Within PBEsol ΔSCF on r²SCAN+rVV10 geometries, a surface Zr atom (bonded to 6 O, and to O of the adsorbate; 1.3 Å below the adsorbate-free surface's top heavy atom) beside intact adsorbed H2O2 on OH-terminated m-ZrO2(-111) (4.5 bridging OH nm⁻²) (at a coverage of 0.75/nm²) (remark: its lab check passed, but had no case like this; at best metastable, as a reacted form is lower; a bond of the surface opens; less sure for a transition metal in a compound) is found to have a Zr 3d5/2 chemical shift referenced to the substrate's own Zr 3d5/2 line of 0.29 eV.